First-principles data

Crystal	Case	Functional	Remark	Mean bond length from Au to I [Å]	Number of hydrogen bonds donated to the outer waters	Number of hydrogen bonds accepted from the outer waters
AuI<sub>3</sub>²⁻ (aq)	trigonal planar, singlet	B3LYP-D4/C-PCM with 12 explicit outer waters	a species often fell apart among outer waters	2.803	0.00	9